First-principles data

| formula | symmetry | functional | CBM effective mass [m_e] |
|---|---|---|---|
| cesium hexafluorostannate(IV) | Fm-3m | DFT-LDA | 0.68 |